Computed values

SiH3 on PtSi(011) (axes b < a < c), Si termination, precovered with 5.7 F per nm² (supercell area of 1.58 nm²) was studied in rev-vdW-DF2 (remark: the surface itself rearranges; an adsorbed state may be short-lived; the layer has a lower arrangement that the search missed), where its shortest bond from adsorbate Si to surface Pt equals 2.48 Å and its Si-H bond length within the adsorbate equals 1.49 Å.